First-principles data

r2SCAN on r2SCAN+rVV10 geometries predicts that the adsorbed product of the step O-Sn(NMe2)3* + H2O → O-Sn(NMe2)2(OH)* + HNMe2 (earlier: Sn(NMe2)4 binds at O-H and loses NMe2 as HNMe2) on hydroxylated wz-ZnO(0001) (5.6 μ-OH nm⁻²) (adsorbed at an areal density of 0.92/nm²) (remark: the slab has an unscreened polarization field; the product may have lower forms) has a shift of the vacuum level by the adsorbate (relative to the adsorbate-free surface) of 1.45 eV.
r2SCAN on r2SCAN+rVV10 geometries predicts that reacted Si2Cl6 (split into Cl4Si2 (on N and Si) and 2 × Cl (on Si)) on clean β-Si3N4(0001) slab (adsorbed at an areal density of 0.67/nm²) (remark: the surface is metastable, as it has a lower form; other products may be lower) has a shift of the vacuum level by the adsorbate (relative to the adsorbate-free surface) of -0.12 eV.
r2SCAN on r2SCAN+rVV10 geometries predicts that the adsorbed product of the step O-ZnEt* + H2O → O-Zn(OH)* + C2H6 (earlier: ZnEt2 binds at O-H and loses Et as C2H6) on hydroxylated (-111) face of monoclinic-phase HfO2 bearing 2.3 terminal and 2.3 bridging OH groups per square nanometer (adsorbed at an areal density of 0.76/nm²) (remark: the product may have lower forms) has a shift of the vacuum level by the adsorbate (relative to the adsorbate-free surface) of -0.34 eV.
r2SCAN on r2SCAN+rVV10 geometries gives reacted TaCl5 (split into Cl4Ta (on Ga and O) and Cl (on Ga)) on clean β-Ga2O3(010) slab (adsorbed at an areal density of 0.73/nm²) (remark: the surface is metastable, as it has a lower form; other products may be lower) a shift of the vacuum level by the adsorbate (relative to the adsorbate-free surface) of 0.21 eV.
r2SCAN on r2SCAN+rVV10 geometries predicts that intact adsorbed AlCl3 on clean, dimerized Si0.5Ge0.5(100) with p(2x2) dimer buckling (adsorbed at an areal density of 0.82/nm²) (remark: one random arrangement of the alloy) has a shift of the vacuum level by the adsorbate (relative to the adsorbate-free surface) of 0.54 eV.
r2SCAN on r2SCAN+rVV10 geometries gives intact adsorbed TiCl4 on anatase TiO2(001) hydroxylated to 4.7 terminal OH groups/nm² (adsorbed at an areal density of 0.78/nm²) (remark: the real surface's full reconstruction is left out; a bond of the surface opens) a shift of the vacuum level by the adsorbate (relative to the adsorbate-free surface) of -0.04 eV.
r2SCAN on r2SCAN+rVV10 geometries gives reacted SiCl2 (turned into Cl2HOSi (with OH from the slab, on Si)) on Si(100)-(2×1), with one OH and one H on each dimer, and every OH on the same side of the row (coverage 0.85 per nm²) (remark: the surface is metastable, as it has a lower form; other products may be lower) a shift of the vacuum level by the adsorbate (relative to the adsorbate-free surface) of 0.49 eV.
r2SCAN on r2SCAN+rVV10 geometries gives reacted SiCl4 (split into Cl3Si (on O) and CH3Cl (with CH3 from the slab, with no bond to the surface)) on low-cristobalite SiO2(101) covered with OCH3 at an areal density of 4.9 nm⁻² (adsorbed at an areal density of 0.61/nm²) (remark: other products may be lower) a shift of the vacuum level by the adsorbate (relative to the adsorbate-free surface) of 0.47 eV.